Computed values

* adsorbate-free Ru (0001) facet, surface Ru atom (bonded to 9 Ru, and to C of the adsorbate; level with the adsorbate-free surface's top heavy atom; one of 3 alike) beside reacted AlMe2Cl (split into CH3Al (on Ru), CH3 (on Ru) and Cl (on Ru)), 0.99 nm⁻² coverage: PBEsol ΔSCF on r2SCAN+rVV10 geometries (remark: its lab check passed, but had no case like this; other products may be lower) binding energy Eb of the ruthenium 3d5/2 level with respect to the Fermi energy after calibration to one experimental line 279.81 eV, Ru 3d5/2 BE shift from the substrate signal -0.18 eV